DFT results

Within DFT-PBEsol, the Ag-Pd-Ni compound Ag3PdNi (P2/m) (remark: doubtful) is found to have a net magnetization of 0.03 μB/atom.